- Ti2VO5 [Cc]: r²SCAN+U ΔE_f -3.02 eV atom⁻¹
- Y3VCo8 [R-3m]: DFT (r2SCAN) ΔE_f -0.03 eV atom⁻¹
- Be15GaSn16P32 [P-4]: HSEsol ΔE_f -0.28 eV atom⁻¹
- Ti6In2O [Fm-3m]: DFT (r2SCAN) ΔE_f -0.81 eV atom⁻¹
- CuCr2O4 [I41/amd]: r²SCAN+rVV10 ΔE_f -2.00 eV atom⁻¹ [experiment: formation enthalpy = -1293 kJ/mol (298 K)]
- La3InN [Cmcm]: DFT (r2SCAN) ΔE_f -0.92 eV atom⁻¹
- K2SnP2 [Ibam]: r²SCAN+rVV10 ΔE_f -0.47 eV atom⁻¹
- Au7ZnAl2 [I4/mmm]: DFT (r2SCAN) ΔE_f -0.23 eV atom⁻¹